Formula	Space group	Case	Method	Remark	Result
the reaction CHNH2* → CHNH* + H* on Co/Si-terminated CoSi2(110)	-	-	rev-vdW-DF2	-	length of the breaking N-H bond in the transition state 1.50 Å; rigid-slab imaginary frequency at the first-order saddle point, given as a positive number 1265 cm-1; net Bader charge on the adsorbate in the activated complex -1.27 e; ΔZPE‡ (forward) -0.23 eV
amorphous In-Ga-Zn oxide (In:Ga:Zn = 1:1:4)	-	O atom (bonded to 1 Ga and 2 Zn; to 1 In, 1 Ga and 2 Zn without the defect; 3.85 Å from the defect) at an O vacancy holding two H (charge +2; as one H on metal and a hydroxyl; the missing O was bonded to 4 Zn; nearest metals Zn at 2.0 Å, Zn at 2.3 Å, Zn at 2.3 Å, Zn at 2.3 Å and Zn at 3.5 Å)	DFT-r2SCAN	not checked against measurements; a learned potential made the glass; without the cell's charged background, about 0.2 eV higher per unit of positive charge; with the core hole its sign may differ	initial-state O 1s core-level binding energy shift relative to the O average in the defect-free film -0.42 eV; initial-state O 1s core-level binding energy shift relative to the same atom in the defect-free structure -0.17 eV
the gas-phase reaction Al(N(CH3)2)2(iPr-amd) → Al(CH3CH(CH3)NC(CH3)NCHCH3)(N(CH3)2)2 + CH3	-	iPr-amd: N,N'-diisopropylacetamidinate	r2SCAN-D4//PBE0-D3(BJ)	not checked against measurements	298 K enthalpy of reaction 281.6 kJ mol⁻¹
C54 TiSi₂ with Ti substituted on Si sites at the (131) twin boundary	-	one antisite atom per 0.73 nm², with a the shortest axis and c the longest	RPBE	not checked against measurements	Rice-Wang change in reversible work of separation per antisite atom (negative if embrittling), with no redistribution of the antisite atom after cleavage 0.06 eV
reaction MoCpN(CO)2* → MoCp(CO)2* + N* on Mo(110)	-	-	harmonic transition-state theory on r2SCAN+rVV10//rev-vdW-DF2	the same calculation in rev-vdW-DF2 missed its lab check on barriers; the saddle has no imaginary mode on a rigid slab	log₁₀ of the forward rate constant kf (s⁻¹) at 200 °C 3.6; log₁₀ of the forward rate constant kf (s⁻¹) at 300 °C 5.3; log₁₀ of the forward rate constant kf (s⁻¹) at 400 °C 6.6; log10 of the reverse reaction rate per site in s⁻¹ at unit coverages and 300 °C 6.2
OH-terminated amorphous SiO₂ (4.1 OH nm⁻²)	-	reaction O-H* + Hf(OtBu)4 → O-Hf(OtBu)3* + tBuOH (Hf(OtBu)4 = tetrakis(tert-butoxo)hafnium) at a full inhibitor layer of trimethoxy(propyl)silane (bound by Si(nPr)(OMe)3 + H* → SiC5H13O2* + CH4O; 2.8 per nm²), less one molecule per cell,, supercell area of 1.45 nm²	rev-vdW-DF2//r2SCAN+rVV10	not checked against measurements; crowded by its periodic images; one patch of a glass that a learned potential made; the slab has a lower form	ETS − EIS, with the adsorbed state as initial state (IS) 1.92 eV
V2N	P-31m	Cu migration by the vacancy mechanism, on V's site, paired with a vacancy of V	optB86b-vdW on r2SCAN geometries	not checked against measurements; activation energies built on it missed their lab check	migration energy in the (001) plane 2.70 eV; Em (3D), upper bound 2.75 eV; highest saddle-point energy for solute jumps, relative to the most stable solute–vacancy pair 0.78 eV
gas-phase reaction CH2F2 → CH2F + F	-	-	a collision-limit estimate on ωB97M-V//PBE0-D3(BJ)	not checked against measurements	log10 of the upper-bound first-order rate constant (s⁻¹) in the high-pressure limit at 200 °C -37.3; log10 of the upper-bound first-order rate constant (s⁻¹) in the high-pressure limit at 300 °C -27.7; log10 of the upper-bound first-order rate constant (s⁻¹) in the high-pressure limit at 400 °C -20.9
Pca2_1-phase ZrO₂(111)	-	polar axis c, with water at a chemical potential of -1.5 eV from a free molecule's energy at 0 K, lowest termination found, mean of both sides, with OH⁻ added on the polarization's positive face and H⁺ added on its negative one	r2SCAN+rVV10	this method missed its lab check	surface energy 1.43 J/m²
SiH₃N(CH₃)₂ surface species on a NbSi₂(101̄2) slab with silicon termination	-	-	r2SCAN+rVV10//rev-vdW-DF2	the same calculation in rev-vdW-DF2 missed its lab check; some starts fell apart, so it may be short-lived	surface binding energy of the adsorbate, Eb (negative if bound) -1.84 eV; E_f (vs. CH₄(g), NH₃(g), SiH₄(g), H₂(g)) 0.02 eV
CH₂OH* → CHOH* + H* step on the Si-terminated PtSi(011) slab (axes b < a < c)	-	-	r2SCAN+rVV10//rev-vdW-DF2	the same calculation in rev-vdW-DF2 missed its lab check; the barrier may be too low, as DFT didn't follow the whole path	forward barrier Ea,fwd, referenced to the adsorbed reactant 1.36 eV
WS₂ (2H polytype, P63/mmc) containing 7.7×10²⁰ N atoms per cm³ on 2.08% of its S lattice sites	-	neutral dopants periodically arranged in the layered bulk, cell fixed to the undoped r2SCAN+rVV10 one, spin-orbit interaction omitted	r2SCAN on r2SCAN+rVV10 geometries	not checked against measurements	depth of EF below the valence-band edge for rigid undoped-host bands with the same hole count 0.424 eV; Fermi-level density of states N(EF) for the same number of holes in rigid host bands 3.1e+21 per eV per cm³
interstitially incorporated Al in amorphous La₂O₃	-	charge q = +3, average of all cells	DFT-r2SCAN	a learned potential made the glass	QTAIM charge of Al at the start of migration 2.55 e; total spin moment at the initial state (IS) of the hop 0 μB; distance from Al to its nearest atom at the start of migration 1.77 Å; lattice strain energy of the amorphous network before the migration jump 4.55 eV
amorphous multicomponent oxide with In, Ga and Zn cations in a mole ratio of 1:2:1	-	In atom (neighbours O at 2.06, 2.09, 2.17, 2.19 and 2.24 Å; nearest metal Ga at 2.71 Å; 4.98 Å from the defect) at an O vacancy (charge +1; the missing O was bonded to 1 Ga and 3 Zn; nearest metals Zn at 1.8 Å, Zn at 1.8 Å, Zn at 2.1 Å, Ga at 2.7 Å and In at 3.5 Å)	LAK on r2SCAN geometries	a learned potential made the glass; it may ionize in a larger cell; this form is never the stable one in HSE06	s-like net spin within the atom's PAW radius 0.004 electrons; on-site p spin magnetisation within the PAW radius 0.001 electrons; d component of the site-projected spin magnetisation (PAW sphere) 0.000 electrons
amorphous SiOC (9 at.% C, no H, modeled as Si₄₂C₁₀O₆₄)	-	one HCl molecule, at rest in the lowest-energy site of one cell, centered 3.26 Å from the nearest atom of the pristine glass, shortest contact H–O 2.03 Å	r2SCAN+rVV10	the glass is a bond-switching model; for the intact gas, which may also react with the glass	q_Bader(molecule) 0.00 e; separation of the bonded atoms in the molecule 1.291 Å; largest atomic displacement u_max (glass atoms only) 0.03 Å; strain energy of the glass network 0.02 eV
amorphous InZnO_x (In/Zn = 1/1)	-	O atom (bonded to 2 In and 2 Zn at 2.09 to 2.13 Å), quenched sample no. 3, free of defects	LAK on r2SCAN geometries	such values missed their lab check; a learned potential made the glass	¹⁷O quadrupole coupling constant (C_Q) 2.99 MHz